Simulation summary

rev-vdW-DF2//r2SCAN+rVV10 predicts that the removal of one surface atom as SiCl4(g) on (100) surface of Si$_{0.5}$Ge$_{0.5}$, reconstructed p(2×2) with buckled dimers and initially bare, after adsorbing 9.8 Cl per square nanometre (cell area 1.23 nm²) (remark: not checked against measurements; a rebuilt layer, which a real surface needn't reach; an upper bound; one random arrangement of the alloy) has a removal energy (at the easiest site found, with any ligands taken from the surface) of 1.19 eV.

RPBE//r2SCAN+rVV10 gives the removal of one surface atom as GaF3(g) on initially clean GaAs(110) after adsorption of 8.9 F atoms per nm² (cell area 1.35 nm²) (remark: not checked against measurements; a rebuilt layer, which a real surface needn't reach; an upper bound) a removal energy (at the easiest site found, with any ligands taken from the surface) of 1.10 eV.

HSE06//r2SCAN+rVV10 gives the removal of one surface atom as SnBr4(g) on initially clean rutile SnO$_2$(110) with 4.7 adsorbed HBr molecules per nm² (cell area 1.29 nm²) (remark: not checked against measurements; an upper bound; its electronic state is in doubt; sensitive to the slab's thickness) a removal energy (at the easiest site found, with any ligands taken from the surface) of 3.59 eV.

r2SCAN+rVV10 gives the removal of one surface atom as ZnCl2(g) on HCl/a-InGaZnO$_4$ (coverage 6.0 nm⁻², clean starting surface) (cell area 1.16 nm²) (remark: not checked against measurements; a rebuilt layer, which a real surface needn't reach; an upper bound; one patch of a glass that a learned potential made) a removal energy (at the easiest site found, with any ligands taken from the surface) of 2.63 eV.

HSE06//r2SCAN+rVV10 predicts that the removal of one surface atom as Si(g) on 4H-polytype SiC(000$\bar{1}$) with a single H on each top C atom, after it has adsorbed 1.0 O per nm² (cell area 0.98 nm²) (remark: not checked against measurements; a rebuilt layer, which a real surface needn't reach; an upper bound; on the hexagonally stacked one of this polytype's two terraces) has a removal energy (at the easiest site found, with any ligands taken from the surface) of 8.78 eV.

r2SCAN+rVV10 predicts that the removal of one surface atom as IrO3(g) on O adsorbed on clean Ir(100), coverage 10.2 nm⁻² (cell area 1.18 nm²) (remark: not checked against measurements; a rebuilt layer, which a real surface needn't reach; an upper bound) has a removal energy (at the easiest site found, with any ligands taken from the surface) of 4.84 eV.

HSE06//r2SCAN+rVV10 predicts that the removal of one surface atom as AlF3(g) on initially clean AlN(10$\bar{1}$0) after adsorption of 6.5 F atoms per nm² (cell area 0.93 nm²) (remark: not checked against measurements; a rebuilt layer, which a real surface needn't reach; an upper bound) has a removal energy (at the easiest site found, with any ligands taken from the surface) of 7.76 eV.

RPBE//r2SCAN+rVV10 gives the removal of one surface atom as GeBr(g) on germanium (110), monolayer hydrogen-terminated (one H per top Ge atom), after 8.8 H per nm² are replaced by bromine (cell area 1.36 nm²) (remark: not checked against measurements; a rebuilt layer, which a real surface needn't reach; an upper bound) a removal energy (at the easiest site found, with any ligands taken from the surface) of 2.39 eV.

RPBE//r2SCAN+rVV10 gives the removal of one surface atom as H2O(g) on hydroxylated m-ZrO$_2$(001) (7.5 bridging OH/nm²) after adsorption of 7.5 HF/nm² (cell area 1.07 nm²) (remark: not checked against measurements; a rebuilt layer, which a real surface needn't reach; an upper bound) a removal energy (at the easiest site found, with any ligands taken from the surface) of 0.19 eV.

r2SCAN+rVV10 predicts that the removal of one surface atom as SiCl4(g) on (0001)-oriented α-quartz SiO$_2$ with 2 Cl in place of each of 3.5 O atoms per nm² of its originally bare, siloxane-bridged surface (cell area 1.44 nm²) (remark: not checked against measurements; a rebuilt layer, which a real surface needn't reach; an upper bound) has a removal energy (at the easiest site found, with any ligands taken from the surface) of 6.56 eV.

r2SCAN+rVV10 gives the removal of one surface atom as SiS(g) on initially bare Si-Co-Si-trilayer-terminated CoSi$_2$(111) after adsorption of 16.4 S per nm² (cell area 1.10 nm²) (remark: not checked against measurements; a rebuilt layer, which a real surface needn't reach; an upper bound; may include the layer's own relaxation) a removal energy (at the easiest site found, with any ligands taken from the surface) of 3.73 eV.

r2SCAN+rVV10 gives the removal of one surface atom as NH3(g) on rearranged form of amorphous Si3N4 with F and NH, after adsorbing 0.9 HF per nm² (1.16 nm² cell) (remark: not checked against measurements; a rebuilt layer, which a real surface needn't reach; an upper bound; one patch of a glass that a learned potential made) a removal energy (at the easiest site found, with any ligands taken from the surface) of 4.84 eV.

rev-vdW-DF2//r2SCAN+rVV10 gives the removal of one surface atom as NF3(g) on initially clean (100) surface of ZrN after 1.2 N per nm² have each been replaced by 3 F (cell area 0.84 nm²) (remark: not checked against measurements; an upper bound) a removal energy (at the easiest site found, with any ligands taken from the surface) of 16.60 eV.

rev-vdW-DF2//r2SCAN+rVV10 gives the removal of one surface atom as CoCl3(g) on Cl adsorbed on clean Co(0001), coverage 4.8 nm⁻² (cell area 0.63 nm²) (remark: not checked against measurements; an upper bound) a removal energy (at the easiest site found, with any ligands taken from the surface) of 6.81 eV.

r2SCAN+rVV10 predicts that the removal of one surface atom as AlBr3(g) on Br adsorbed on clean Al(100), coverage 6.3 nm⁻² (cell area 1.27 nm²) (remark: not checked against measurements; a rebuilt layer, which a real surface needn't reach; an upper bound) has a removal energy (at the easiest site found, with any ligands taken from the surface) of 1.79 eV.

rev-vdW-DF2//r2SCAN+rVV10 gives the removal of one surface atom as NbF3(g) on F adsorbed on clean Nb(110), coverage 4.3 nm⁻² (cell area 0.92 nm²) (remark: not checked against measurements; an upper bound) a removal energy (at the easiest site found, with any ligands taken from the surface) of 7.06 eV.

rev-vdW-DF2//r2SCAN+rVV10 gives the removal of one surface atom as HfF(g) on initially clean HfN(100) after adsorption of 9.8 F atoms per nm² (cell area 0.81 nm²) (remark: not checked against measurements; a rebuilt layer, which a real surface needn't reach; an upper bound; r2SCAN+rVV10's magnetism here may be an artefact) a removal energy (at the easiest site found, with any ligands taken from the surface) of 7.60 eV.

HSE06//r2SCAN+rVV10 predicts that the removal of one surface atom as SiI4(g) on silicon (110), monolayer hydrogen-terminated (one H per top Si atom), after 7.2 H per nm² are replaced by iodine (cell area 1.25 nm²) (remark: not checked against measurements; a rebuilt layer, which a real surface needn't reach; an upper bound) has a removal energy (at the easiest site found, with any ligands taken from the surface) of 4.08 eV.

r2SCAN+rVV10 predicts that the removal of one surface atom as PI3(g) on initially clean InP(110) after adsorption of 8.2 I atoms per nm² (cell area 1.47 nm²) (remark: not checked against measurements; a rebuilt layer, which a real surface needn't reach; an upper bound) has a removal energy (at the easiest site found, with any ligands taken from the surface) of 4.08 eV.

rev-vdW-DF2//r2SCAN+rVV10 gives the removal of one surface atom as AuO(g) on initially bare Au(111), after adsorbing 3.4 O per nm² (0.87 nm² cell) (remark: not checked against measurements; a rebuilt layer, which a real surface needn't reach; an upper bound) a removal energy (at the easiest site found, with any ligands taken from the surface) of 4.19 eV.

RPBE//r2SCAN+rVV10 gives the removal of one surface atom as SH(g) on 1L MoS$_2$, adsorbed hydrogen at an areal density of 2.9 atoms/nm² (cell area 1.40 nm²) (remark: not checked against measurements; a rebuilt layer, which a real surface needn't reach; an upper bound) a removal energy (at the easiest site found, with any ligands taken from the surface) of 0.32 eV.

RPBE//r2SCAN+rVV10 predicts that the removal of one surface atom as Ru(g) on N adsorbed on clean Ru(10$\bar{1}$0), coverage 13.1 nm⁻² (cell area 0.92 nm²) (remark: not checked against measurements; a rebuilt layer, which a real surface needn't reach; an upper bound; r2SCAN+rVV10's magnetism here may be an artefact) has a removal energy (at the easiest site found, with any ligands taken from the surface) of 6.18 eV.

r2SCAN+rVV10 predicts that the removal of one surface atom as H2O(g) on HBr-treated bixbyite Y$_2$O$_3$(111) (bare before treatment, 9.3 HBr/nm² adsorbed) (cell area 1.94 nm²) (remark: not checked against measurements; a rebuilt layer, which a real surface needn't reach; an upper bound) has a removal energy (at the easiest site found, with any ligands taken from the surface) of 0.74 eV.

r2SCAN+rVV10 predicts that the removal of one surface atom as H2O(g) on hydroxylated α-Al2O3(1-102), with 4.1 terminal OH and 4.1 bridging OH per nm², after adsorbing 6.6 HCl per nm² (cell area 1.22 nm²) (remark: not checked against measurements; a rebuilt layer, which a real surface needn't reach; an upper bound; the starting surface has a lower form) has a removal energy (at the easiest site found, with any ligands taken from the surface) of 0.69 eV.